Nb3Mn [Pm-3n, #223] | DFT-r2SCAN | bulk modulus: 158 GPa
MgVMo3N6 [P-31m], double counting: fixed, bands: r2scan, kelvin: 600 | r2SCAN+DMFT at 600 K with a fixed double counting | magnetic ions' share of the states at the poorer edge of the gap by DMFT, taken as 0 if there is no gap or a wide band sets it: 0.00 %
BeB10C4 [C2, #5] | DFT-HSE06 | calculated band gap: 2.16 eV
Ag2InGe [P2_1/m, #11] | DFT-r2SCAN | energy of formation: -0.01 eV/atom